DFT results

At the HSE06 level, LaIr2B2N (space group I4/mmm) (-0.8% uniaxial strain along [001]) shows a volume per atom of 12.6 Å3/atom.